- Cu2MgSiTeSe3 [Cm], interstitial H, in the growth that favours it most: r2SCAN with HSE06 band edges defect formation energy with E_F halfway between the VBM and CBM 1.48 eV